Mg2ZnO3 [Immm], N substituting for O (site 1 of 2), 1 in 15 | SevenNet-0+D3(BJ) (machine-learned potential) | substitution energy: 4.50 eV
orthorhombic ordered Zr0.25Ti1.75N(010) surface [Amm2], 10.5 Å thick film | r2SCAN | work function: 3.61 eV
orthorhombic HfZr2CN2 [Imm2] | PET-OMAD-S (machine-learned potential) | bulk modulus: 235 GPa
B2 nickel monoaluminide(110) surface [Pm-3m], 4.0 Å thick film | PBEsol | surface energy: 1.87 J/m²